Computed values

Na₂Li₄AcScP₄ in C2/m, #12 was studied in HSE06, where its average distance d_avg from Ac to the 6 nearest atoms equals 3.053 Å and its average distance d_avg from Sc to the 6 nearest atoms equals 2.919 Å.
Na3LaAc2Te6 in C2/m was studied in r2SCAN, where its average distance d_avg from Ac to the 6 nearest atoms equals 3.331 Å and its average distance d_avg from La to the 6 nearest atoms equals 3.257 Å.